Simulation summary

At the rev-vdW-DF2 level, the band of the Hf-F stretch of F bonded to Hf and Mo (one mode per cell) at the reacting site after the step O-MoF5* + H2O → O-MoF4(OH)* + HF (earlier: MoF6 binds at O-H and loses F as HF) on hydroxylated monoclinic HfO2(-111), with 2.3 terminal OH and 2.3 bridging OH per nm² (1.3 nm² cell) (remark: other bonds also changed, which the equation doesn't show; the product may have lower forms) shows a mean length of the stretching bonds of 2.149 Å.

According to GGA-PBEsol, the band of the C-H stretch of CH bonded to two C and Pt (4 modes per cell) at the reacting site after the step Pt(MeCp)Me3 → C9H15Pt* + H* (Pt(MeCp)Me3 dissociates at a C-H bond of the ring's methyl) on (2×2)-O/Ru(0001), 0.25 ML in hcp hollow sites (1.0 nm² cell) (remark: the product may have lower forms) has a mean length of the stretching bonds of 1.091 Å.